Computed values

1. K6ZnBi5 (#59), structure optimized with r2SCAN, axes chosen so that b > c > a: HSE06 (remark: without dispersion, so weakly bound layers or chains may lie too far apart; its Fermi surface is small, so slight doping could change this greatly) (ρ₀λ)_a, constant mean free path 56.4 ×10⁻¹⁶ Ω m², resistivity–mean free path product for transport along b, constant-λ approximation 7190 ×10⁻¹⁶ Ω m², ρ₀λ product along c (constant mean free path approximation) 14700 ×10⁻¹⁶ Ω m², ρλ product (constant mean free path, from the direction-averaged conductivity) 167 ×10⁻¹⁶ Ω m²